Simulation summary

r2SCAN shifted to the HSE06 gap gives BiIn2IrO8 (Cmmm, #65) a calculated onset above band gap of 0.39 eV, an onset of direct absorption at 10 per μm of 2.34 eV, a direct absorption at 589 nm of 0.097 per μm and an efficiency of an ideal solar cell 0.5 μm thick by direct absorption of 14.1 %.

r2SCAN shifted to the HSE06 gap predicts that CaCd2As2 (P-3m1, #164) has a calculated onset above band gap of 0.08 eV, an onset of direct absorption at 10 per μm of 2.00 eV, a direct absorption at 589 nm of 11 per μm and an efficiency of an ideal solar cell 0.5 μm thick by direct absorption of 28.7 %.

r2SCAN+rVV10 shifted to the HSE06 gap predicts that O2F (Cm, #8) has a calculated onset above band gap of 0.60 eV, an onset of direct absorption at 10 per μm of 4.78 eV, a direct absorption at 589 nm of 0.00 per μm and an efficiency of an ideal solar cell 0.5 μm thick by direct absorption of 0.0 %.

r2SCAN shifted to the HSE06 gap predicts that YB12H12 (C2/c, #15) has a calculated onset above band gap of 0.10 eV, an onset of direct absorption at 10 per μm of 3.72 eV, a direct absorption at 589 nm of 6.4 per μm and an efficiency of an ideal solar cell 0.5 μm thick by direct absorption of 25.0 %.